GGA-PBE predicts that P substituting for S (P_S) (next to 6 Mo) in MoTiCS in P-6m2, hexagonal (25% P substitution) has a lattice parameter along the a axis of 3.206 angstrom, a c lattice constant of 11.34 angstrom, an average distance from the dopant site to its 6 nearest neighbors of 2.535 angstrom and a relative variation of the volume per atom of -0.619 %.
PBE+D3(BJ) gives skippenite (Bi2Se2Te) in R-3m, rhombohedral a lattice parameter along the a axis of 4.230 angstrom and a c lattice constant of 29.16 angstrom. Measurements on it find a = 4.218, c = 29.24 Å (tetradymite type).
GGA-PBEsol gives HfSiO4 in Fmmm, orthorhombic a lattice parameter along the a axis of 5.567 angstrom, a cell parameter along the b axis of 13.53 angstrom, a c lattice constant of 14.96 angstrom, a density of 3.190 g/cm^3, an average distance from each atom to its closest neighbor of 1.721 angstrom and an average distance from Si to its 4 nearest neighbors of 1.632 angstrom. Measurements on HfSiO4 (hafnon (zircon type), I41/amd) find a density of 6.97 g/cm³.
GGA-PBEsol predicts that Ni2PtFe in Pmmm, orthorhombic has a lattice parameter along the a axis of 2.600 angstrom, a cell parameter along the b axis of 3.517 angstrom, a c lattice constant of 5.219 angstrom, a density of 12.82 g/cm^3, an average distance from each atom to its closest neighbor of 2.496 angstrom and a minimum interatomic distance of 2.445 angstrom.
r²SCAN gives Al5GaP4Sb2 in P1, triclinic a lattice parameter along the a axis of 4.017 angstrom, a cell parameter along the b axis of 6.629 angstrom and a c lattice constant of 10.64 angstrom.
GGA-PBEsol predicts that Mo substituting for Ta (Mo_Ta) (site 1 of 2) in VTa4TiC4 in C2/m, monoclinic (12.5% Mo substitution) has a lattice parameter along the a axis of 14.56 angstrom, a cell parameter along the b axis of 3.076 angstrom, a c lattice constant of 5.328 angstrom, an average distance from the dopant site to its 3 nearest neighbors of 2.095 angstrom and a relative variation of the volume per atom of -0.957 %.
GGA-PBE predicts that In substituting for Sn in Pb2TiSnO6 in P4mm (1 in 4) has a lattice parameter along the a axis of 3.879 angstrom, a c lattice constant of 9.912 angstrom, an average distance from the dopant site to its 5 nearest neighbors of 2.141 angstrom and a relative variation of the volume per atom of 1.298 %.
r²SCAN predicts that Mg substituting for Na (Mg_Na) in NbNaS2 in P63/mmc, hexagonal (1 out of 8) has a lattice parameter along the a axis of 3.408 angstrom, a c lattice constant of 14.02 angstrom, an average distance from the dopant site to its 6 nearest neighbors of 2.704 angstrom and a relative variation of the volume per atom of -0.937 %.